Simulation summary

Ni(CH$_{2}$CHCH$_{2}$)$_{2}$ adsorbed on Ni-terminated δ-Ni$_{2}$Si(100) (axes b < a < c) precovered with 2.9 N(CH$_{3}$)$_{2}$ per nm² (supercell area of 1.05 nm²) was studied in rev-vdW-DF2 (remark: the layer rearranges into a higher form than its reference, and a lower one may exist; an adsorbed state may be short-lived), where its d$_{min}$(Ni–Si), adsorbate Ni to surface Si equals 2.27 angstrom, its nearest-neighbour distance from adsorbate Ni to surface Ni equals 2.49 angstrom, its d$_{min}$(C–Ni), adsorbate C to surface Ni equals 2.02 angstrom, its d$_{min}$(H–Ni), adsorbate H to surface Ni equals 1.82 angstrom, its nickel–carbon bond length in the adsorbate equals 2.08 angstrom and its longest C–C bond in the adsorbed species equals 1.47 angstrom.

Within rev-vdW-DF2, NiCl adsorbed on the I-precovered (5.2 nm⁻²), Ni/Si-terminated NiSi(111) surface (supercell area of 1.16 nm²) (remark: the layer rearranges into a higher form than its reference, and a lower one may exist) is found to have a d$_{min}$(Ni–Si), adsorbate Ni to surface Si of 2.26 angstrom, a nearest-neighbour distance from adsorbate Ni to surface Ni of 2.56 angstrom, a d$_{min}$(Cl–Si), adsorbate Cl to surface Si of 2.18 angstrom and a nickel–chlorine bond length in the adsorbate of 2.38 angstrom.